First-principles data

Formula & Space group & Case & Functional & Remark & Result \\
\hline
rhombohedral MgMnTi2O6 & R3 & - & PBEsol+DMFT at 600 K & - & magnetic-ion share of the DMFT DOS at the gap edge where that share is smaller (0 if gapless or if a wide band sets the gap) 0.0 %; average long-lived magnetic moment of the Mn atoms from DMFT 4.8 μ_B \\
orthorhombic SmMnCoSiC & Amm2 & - & PBEsol+DMFT at 600 K with a fixed double counting & 4f levels left out & magnetic-ion share of the DMFT DOS at the gap edge where that share is smaller (0 if gapless or if a wide band sets the gap) 0.0 % \\
CsCo2O6 & Fd-3m & double counting: following, kelvin: 600 & PBEsol+DMFT at 600 K & - & magnetic-ion share of the DMFT DOS at the gap edge where that share is smaller (0 if gapless or if a wide band sets the gap) 0.0 % \\
Heusler Co2MnSb & - & double counting: fixed, kelvin: 1200 & PBEsol+DMFT at 1200 K with a fixed double counting & - & magnetic-ion share of the DMFT DOS at the gap edge where that share is smaller (0 if gapless or if a wide band sets the gap) 0.0 % \\
BaAuRuO5 & Imma & double counting: following, kelvin: 600 & PBEsol+DMFT at 600 K & - & magnetic-ion share of the DMFT DOS at the gap edge where that share is smaller (0 if gapless or if a wide band sets the gap) 0.0 % \\
tetragonal CaCoGe & P4/nmm & double counting: fixed, kelvin: 600 & PBEsol+DMFT at 600 K with a fixed double counting & - & magnetic-ion share of the DMFT DOS at the gap edge where that share is smaller (0 if gapless or if a wide band sets the gap) 0.0 % \\
orthorhombic LiNi3 & Imm2 & double counting: fixed, kelvin: 600 & PBEsol+DMFT at 600 K with a fixed double counting & - & magnetic-ion share of the DMFT DOS at the gap edge where that share is smaller (0 if gapless or if a wide band sets the gap) 0.0 % \\
RbMgMnSb2 & I-4m2 & double counting: fixed, kelvin: 600 & PBEsol+DMFT at 600 K with a fixed double counting & - & magnetic-ion share of the DMFT DOS at the gap edge where that share is smaller (0 if gapless or if a wide band sets the gap) 0.0 % \\